| Crystal | Symmetry | Case | Method | Remark | A_iso(¹⁷⁷Hf) [MHz] | Dipolar ¹⁷⁷Hf hyperfine coupling constant T (A∥ = a_iso + 2T) [MHz] |
|---|---|---|---|---|---|---|
| ferroelectric orthorhombic hafnium(IV) oxide | - | C on the O site next to Sc on the Hf site, charge 0, spin 1/2, on the O site with 3 Hf at a mean 2.10 Å, about C1 symmetry, nucleus: Hf with 6 O at 2.09 to 2.36 Å and 1 C at 2.21 Å, 2.21 Å from the atom with the most spin | PBEsol on HSE06 geometries | this charge is never the stable one; the electron may be partly the host's own; the isotropic part lacks core polarization | 66.3 | 9.42 |
| hafnon (hafnium(IV) silicate) | - | P on the Si site next to Ti on the Hf site, charge -3, spin 1, about C1 symmetry, nucleus: Hf with 8 O at 2.11 to 2.35 Å, 3.55 Å from the atom with the most spin | PBEsol on HSE06 geometries | hardly checked against measurements for such a metal; the isotropic part lacks core polarization | 6.08 | -0.17 |
| beta-Ga2O3 | C2/m | Hf on Ga's site next to a vacancy of Ga, charge -1, spin 1/2, on the Ga site with 4 O at a mean 1.84 Å and the Ga site with 4 O at a mean 1.84 Å, about Cs symmetry, nucleus: Hf with 6 O at 2.04 to 2.08 Å, part of the defect, 3.74 Å from the atom with the most spin | HSE06 | this charge is never the stable one; the isotropic part lacks core polarization | -0.40 | 0.06 |
| hafnium zirconate (HfZrO4) | Pc | C on the O site next to C on the O site, polar orthorhombic phase, Hf and Zr in alternate (001) planes, charge -1, spin 1/2, on the O site with 2 Hf and 2 Zr at a mean 2.19 Å and the O site with 2 Hf and 2 Zr at a mean 2.19 Å, about C1 symmetry, nucleus: Hf with 6 O at 2.04 to 2.28 Å and 1 C at 2.48 Å, 3.55 Å from the atom with the most spin, mean of 2 alike | PBEsol on HSE06 geometries | hardly checked against measurements for such a metal; this charge is never the stable one; the orbital term is left out, and may be large; the isotropic part lacks core polarization | 71.9 | 5.37 |
| α-Al2O3 | R-3c | Hf on Al's site next to Mg on Al's site, charge +1, spin 1/2, about C1 symmetry, nucleus: Hf with 6 O at 1.97 to 2.14 Å, part of the defect, 4.34 Å from the atom with the most spin | r2SCAN on HSE06 geometries | the isotropic part lacks core polarization | 0.36 | 0.50 |
| wurtzite aluminium nitride | P6_3mc | C on the N site next to Hf on the Al site, charge +1, spin 1/2, about C3v symmetry, nucleus: Hf with 3 N at 2.02 to 2.03 Å and 1 C at 2.09 Å, part of the defect, 2.09 Å from the atom with the most spin | PBEsol on HSE06 geometries | the isotropic part lacks core polarization | 287 | 21.6 |